Within PBEsol, NbTaTiN$_{3}$ (P3m1) is found to have an a of 3.037 Å, a unit-cell edge length c of 7.585 Å, a ρ$_{calc}$ of 9.970 g/cc, a mean nearest-neighbor separation of 2.144 Å, a smallest first-neighbour distance of tantalum of 2.168 Å and a longest Ta–neighbour distance in the first coordination sphere of 2.172 Å. NbTaP$_{2}$ (Pmm2) (-1% [010] uniaxial strain) was studied in PBEsol, where its a equals 3.327 Å, its b equals 3.283 Å, its unit-cell edge length c equals 11.31 Å, its ρ$_{calc}$ equals 9.026 g/cc, its mean nearest-neighbor separation equals 2.512 Å and its smallest first-neighbour distance of niobium equals 2.509 Å. ZrTiN (Pmn21) was studied in PBEsol, where its a equals 3.145 Å, its b equals 5.160 Å, its unit-cell edge length c equals 5.137 Å, its ρ$_{calc}$ equals 6.098 g/cc and its mean nearest-neighbor separation equals 2.131 Å. Measurements on AlCo (Pm-3m) find a = 2.85 Å (CsCl type) and a density of 6.04 g/cm³. B2 AlCo (Pm-3m) was studied in PBE, where its a equals 2.851 Å, its ρ$_{calc}$ equals 6.155 g/cc, its mean nearest-neighbor separation equals 2.469 Å, its smallest first-neighbour distance of cobalt equals 2.469 Å and its longest Co–neighbour distance in the first coordination sphere equals 2.469 Å. GaAlN2 (P3m1) was studied in LDA, where its a equals 3.125 Å, its unit-cell edge length c equals 10.11 Å, its ρ$_{calc}$ equals 4.844 g/cc and its mean nearest-neighbor separation equals 1.899 Å. Within PBE, CoNi3AgCd3 (P4mm) is found to have an a of 4.182 Å, a unit-cell edge length c of 7.084 Å, a ρ$_{calc}$ of 9.117 g/cc and a mean nearest-neighbor separation of 2.605 Å. SnZn$_{2}$GeO$_{6}$ (C2/m) (+2% [001] uniaxial strain) was studied in r2SCAN, where its a equals 11.54 Å, its b equals 3.094 Å, its unit-cell edge length c equals 6.719 Å, its ρ$_{calc}$ equals 5.994 g/cc, its mean nearest-neighbor separation equals 1.916 Å and its smallest first-neighbour distance of germanium equals 1.842 Å. Within PBEsol, InScO$_{3}$ (P6$_{3}$/mmc) is found to have an a of 3.431 Å, a unit-cell edge length c of 12.54 Å, a ρ$_{calc}$ of 5.399 g/cc and a mean nearest-neighbor separation of 2.082 Å. Within PBE, Cr$_{4}$LuSi$_{8}$ (I4/mmm) is found to have an a of 8.357 Å and a unit-cell edge length c of 4.921 Å. Ti$_{5}$CN$_{4}$ (R-3m) was studied in PBEsol, where its a equals 2.987 Å, its unit-cell edge length c equals 36.55 Å, its ρ$_{calc}$ equals 5.423 g/cc, its mean nearest-neighbor separation equals 2.106 Å, its smallest first-neighbour distance of nitrogen equals 2.102 Å and its longest N–neighbour distance in the first coordination sphere equals 2.133 Å. In the lab, ZnGeAs2 (I-42d) shows a = 5.672, c = 11.153 Å (chalcopyrite, 298 K) and a density of 5.26 g/cm³ (298 K, pycnometry). chalcopyrite ZnGeAs$_{2}$ was studied in PBEsol, where its a equals 5.661 Å, its unit-cell edge length c equals 11.20 Å, its ρ$_{calc}$ equals 5.327 g/cc, its mean nearest-neighbor separation equals 2.441 Å and its minimum distance from Zn to any other atom equals 2.439 Å. Ga$_{3}$AsSb$_{2}$ (I-4m2) (+1.2% [001] uniaxial strain) was studied in PBEsol, where its a equals 4.211 Å, its unit-cell edge length c equals 18.05 Å, its ρ$_{calc}$ equals 5.474 g/cc, its mean nearest-neighbor separation equals 2.569 Å, its smallest first-neighbour distance of gallium equals 2.511 Å and its longest Ga–neighbour distance in the first coordination sphere equals 2.629 Å. Bi$_{3}$SbTe$_{6}$ (Pm) (+1.5% (001) biaxial strain) was studied in PBE+D3(BJ), where its a equals 7.664 Å, its b equals 4.420 Å, its unit-cell edge length c equals 10.24 Å, its ρ$_{calc}$ equals 7.484 g/cc, its mean nearest-neighbor separation equals 3.079 Å and its smallest first-neighbour distance of antimony equals 2.993 Å. When Zn3P2 (P42/nmc) at ambient pressure is measured, the density is 4.55 g/cm³ (288 to 298 K). Within r2SCAN, Zn$_{3}$P$_{2}$ (Ia-3) (external pressure of 20 GPa) is found to have an a of 10.70 Å, a ρ$_{calc}$ of 5.594 g/cc, a mean nearest-neighbor separation of 2.239 Å, a smallest first-neighbour distance of zinc of 2.231 Å, a longest Zn–neighbour distance in the first coordination sphere of 2.456 Å and a ΔV/V$_{0}$ of -15.94 %. In the lab, LiBr (Fm-3m) shows a = 5.49 Å (NaCl structure, x-ray diffraction) and a density of 3.46 g/cm³ (theoretical density). rock salt LiBr was studied in PBEsol, where its a equals 5.410 Å, its ρ$_{calc}$ equals 3.643 g/cc, its mean nearest-neighbor separation equals 2.705 Å and its minimum distance from Li to any other atom equals 2.705 Å. Within PBE, Sn2Ge5Si (P3m1) is found to have an a of 4.209 Å, a unit-cell edge length c of 13.78 Å, a ρ$_{calc}$ of 4.938 g/cc and a mean nearest-neighbor separation of 2.522 Å. Within PBEsol, CrMo$_{2}$N$_{3}$ (Cmc2$_{1}$) (-1.2% (001) biaxial strain) is found to have an a of 2.751 Å, a b of 14.34 Å, a unit-cell edge length c of 5.504 Å, a ρ$_{calc}$ of 8.743 g/cc, a mean nearest-neighbor separation of 2.062 Å and a smallest first-neighbour distance of molybdenum of 2.081 Å. Within PBE, ZnCdS$_{2}$ (P3m1) (+3% [11-20] uniaxial strain) is found to have an a of 3.999 Å, a unit-cell edge length c of 6.589 Å, a ρ$_{calc}$ of 4.313 g/cc, a mean nearest-neighbor separation of 2.411 Å, a smallest first-neighbour distance of zinc of 2.352 Å and a longest Zn–neighbour distance in the first coordination sphere of 2.450 Å. Within PBEsol, Zn$_{5}$Cd$_{5}$S$_{2}$Te$_{8}$ (Cm) (+2% (100) biaxial strain) is found to have an a of 35.11 Å, a b of 4.427 Å, a unit-cell edge length c of 7.677 Å, a ρ$_{calc}$ of 5.507 g/cc, a mean nearest-neighbor separation of 2.616 Å and a smallest first-neighbour distance of cadmium of 2.514 Å. Within PBEsol, MoWN$_{2}$ (Pmm2) is found to have an a of 2.843 Å, a b of 2.850 Å, a unit-cell edge length c of 4.928 Å, a ρ$_{calc}$ of 12.80 g/cc and a mean nearest-neighbor separation of 2.158 Å. Within PBE, PbAs$_{2}$Sb$_{2}$O$_{9}$ (I4/mmm) is found to have an a of 4.105 Å, a unit-cell edge length c of 25.58 Å, a ρ$_{calc}$ of 5.735 g/cc, a mean nearest-neighbor separation of 2.023 Å and a longest O–neighbour distance in the first coordination sphere of 2.134 Å. MgSnTe$_{2}$ (R-3m) (external pressure of 3 GPa) was studied in PBEsol, where its a equals 4.263 Å, its unit-cell edge length c equals 20.72 Å, its ρ$_{calc}$ equals 6.083 g/cc and its mean nearest-neighbor separation equals 2.967 Å. Within PBEsol, AlGaNP (P3m1) is found to have an a of 3.500 Å, a unit-cell edge length c of 5.819 Å, a ρ$_{calc}$ of 3.811 g/cc and a mean nearest-neighbor separation of 2.035 Å. PbSi4Ge5 (I-4m2) was studied in r2SCAN, where its a equals 4.010 Å, its unit-cell edge length c equals 28.69 Å, its ρ$_{calc}$ equals 4.914 g/cc, its mean nearest-neighbor separation equals 2.442 Å, its smallest first-neighbour distance of silicon equals 2.410 Å and its longest Si–neighbour distance in the first coordination sphere equals 2.429 Å. Within PBEsol, CdInAlO4 (R3m) (-1.5% uniaxial strain along [0001]) is found to have an a of 3.336 Å, a unit-cell edge length c of 26.53 Å, a ρ$_{calc}$ of 6.198 g/cc, a mean nearest-neighbor separation of 1.986 Å, a smallest first-neighbour distance of indium of 2.170 Å and a longest In–neighbour distance in the first coordination sphere of 2.207 Å. Within r2SCAN, TaHfGeO$_{6}$ (Imm2) (external pressure of 15 GPa) is found to have an a of 3.463 Å, a b of 4.891 Å, a unit-cell edge length c of 10.26 Å, a ρ$_{calc}$ of 10.09 g/cc, a mean nearest-neighbor separation of 2.070 Å and a smallest first-neighbour distance of oxygen of 2.032 Å. Al$_{4}$Ga$_{3}$P$_{2}$As$_{5}$ (Cm) (-2% (010) biaxial strain) was studied in PBEsol, where its a equals 16.94 Å, its b equals 4.020 Å, its unit-cell edge length c equals 9.520 Å, its ρ$_{calc}$ equals 4.163 g/cc, its mean nearest-neighbor separation equals 2.385 Å and its smallest first-neighbour distance of arsenic equals 2.413 Å. Within PBEsol, In$_{5}$P$_{2}$As$_{3}$ (R3m) is found to have an a of 4.244 Å, a unit-cell edge length c of 51.98 Å, a ρ$_{calc}$ of 5.288 g/cc and a mean nearest-neighbor separation of 2.580 Å. When unstrained Si (phase not stated) is measured, the density is 2.33 g/cm³ (p+ diffused layer). When unstrained Si (δ-Si, α-La type, P63/mmc) is measured, a = 3.8, c = 6.28 Å (decompressed from β-Si). Within PBEsol, hexagonal diamond Si (P6$_{3}$/mmc) (-0.5% [1-100] uniaxial strain) is found to have an a of 3.813 Å, a unit-cell edge length c of 6.331 Å, a ρ$_{calc}$ of 2.333 g/cc, a mean nearest-neighbor separation of 2.343 Å, a smallest first-neighbour distance of silicon of 2.343 Å and a longest Si–neighbour distance in the first coordination sphere of 2.365 Å. In the lab, unstrained Ru (hcp, P63/mmc) shows a = 2.7, c = 4.28 Å and a density of 12.3 g/cm³ (293 K). hcp Ru (+0.5% (0001) biaxial strain) was studied in PBEsol, where its a equals 2.702 Å, its unit-cell edge length c equals 4.237 Å, its ρ$_{calc}$ equals 12.53 g/cc, its mean nearest-neighbor separation equals 2.631 Å, its smallest first-neighbour distance of ruthenium equals 2.631 Å and its longest Ru–neighbour distance in the first coordination sphere equals 2.702 Å. Within r2SCAN, Ti$_{8}$CN$_{7}$ (Cmmm) (+3% (001) biaxial strain) is found to have an a of 6.190 Å, a b of 12.39 Å, a unit-cell edge length c of 4.197 Å, a ρ$_{calc}$ of 5.087 g/cc, a mean nearest-neighbor separation of 2.099 Å and a smallest first-neighbour distance of titanium of 2.099 Å. In experiments on unstrained CrSe2 (octahedral coordination, P-3m1), a = 3.399, c = 5.915 Å. CrSe2 (P-3m1) (-1.5% biaxial strain in the (0001) plane) was studied in rev-vdW-DF2, where its a equals 3.435 Å, its unit-cell edge length c equals 5.724 Å, its ρ$_{calc}$ equals 5.960 g/cc, its mean nearest-neighbor separation equals 2.470 Å, its smallest first-neighbour distance of selenium equals 2.470 Å and its longest Se–neighbour distance in the first coordination sphere equals 2.470 Å.